crystal & symmetry & method & remark & top zone-centre optical mode [cm-1] \\
\hline
GaIn4N5 & I-4m2 & PBEsol & without LO-TO splitting & 601 \\